Simulation summary

Within r2SCAN meta-GGA, antimony on the ruthenium site (SbRu) in cubic NbRu2Al (space group No. 225) (12.5% Sb-doped) is found to have an electronic DOS in a window of about ±0.4 eV centered on the Fermi energy of 0.649 states/eV per atom.
Within HSEsol+SOC, PbAl2TiO6 (space group C2/c) is found to have a calculated band-gap energy of 4.48 eV.